DFT results

A Ga atom (bonded to 4 O at 1.83 to 1.86 Å) in glassy InGaZnO₄ (no defects, quench #4) was studied in r²SCAN (remark: such values missed their lab check; a learned potential made the glass), where its ⁷¹Ga NMR quadrupolar coupling parameter C_Q equals 20.0 MHz and its ηQ equals 0.56.

Within rev-vdW-DF2//r²SCAN+rVV10, (tert-butyl)phosphine adsorbed on methylated amorphous SiO2 (a model of SiOCH), with 2.8 Si-CH3 and 1.4 OH per nm² (1.45 nm² cell) (remark: not checked against measurements; one patch of a glass that a learned potential made; the slab may have a lower form) is found to have an energy of molecular adsorption, with negative values meaning bound of -0.62 eV.